DFT results

1. Sn₂Pb₃S₂Se₃ (#160), biaxially strained by -1% in the (112̄0) plane: PBEsol softest optical mode frequency at q = 0 (negative if unstable) 35.12 1/cm
2. BiGa₄Sb₃ (#107): rVV10 softest optical mode frequency at q = 0 (negative if unstable) 41.91 1/cm
3. WV₄Ti (#216): SevenNet-l3i5 (machine-learned potential) softest optical mode frequency at q = 0 (negative if unstable) 105.4 1/cm
4. AlKSe₂ (#5): PBEsol softest optical mode frequency at q = 0 (negative if unstable) 28.78 1/cm, average high-frequency dielectric constant 3.642, n_∞ (orientational average) 1.908
5. ordered Cd₀.₂₅Hg₀.₇₅Te (#115), with the lattice vectors of MgHg₃Te₄: PBEsol+D3(BJ) softest optical mode frequency at q = 0 (negative if unstable) 13.15 1/cm
6. ordered Hg₀.₅Cd₀.₅Te (#26): PBEsol softest optical mode frequency at q = 0 (negative if unstable) 19.32 1/cm, average κ_L at 300 K 1.546 W/mK, mean κ_lat of the monoisotopic crystal at T = 300 K 1.551 W/mK
7. CdAuKS₂ (#13): r²SCAN softest optical mode frequency at q = 0 (negative if unstable) 43.91 1/cm, average high-frequency dielectric constant 4.644, n_∞ (orientational average) 2.155
8. GaZnAgTi (#99): PBEsol softest optical mode frequency at q = 0 (negative if unstable) 89.09 1/cm, ρ_ph(300 K) in the ab plane 16.61 μΩ cm, phonon-limited resistivity along the c axis at 300 K 18.16 μΩ cm, dimensionless electron–phonon coupling λ_el-ph 0.252, electron mean free path at 300 K 9.012 nm
9. YNi2Si2 (I4/mmm), +2% biaxial strain in the (110) plane, other dimensions held: HSE06 softest optical mode frequency at q = 0 (negative if unstable) 119.6 1/cm
10. Au₂InSb (#47): SevenNet-l3i5 (machine-learned potential) softest optical mode frequency at q = 0 (negative if unstable) 14.31 1/cm
11. Al₃RhTi₂ (#156): HSE06 softest optical mode frequency at q = 0 (negative if unstable) 53.53 1/cm
12. NbTiSrBaO₆ (#216): MACE-MPA-0 (machine-learned potential) softest optical mode frequency at q = 0 (negative if unstable) 72.30 1/cm
13. Zn₂NbTi (#123), +2% strain along the [100] axis, no transverse cell relaxation: PBEsol softest optical mode frequency at q = 0 (negative if unstable) 143.3 1/cm
14. CdSiN2 (I-42d), at 5 GPa: LDA softest optical mode frequency at q = 0 (negative if unstable) 130.5 1/cm, average high-frequency dielectric constant 5.647, n_∞ (orientational average) 2.376, signed birefringence (n_ε − n_ω) -0.071
15. Ga₂NbTi₃N₂ (#156): r²SCAN softest optical mode frequency at q = 0 (negative if unstable) 94.06 1/cm
16. OsV₂ (#164): PBEsol softest optical mode frequency at q = 0 (negative if unstable) 163.1 1/cm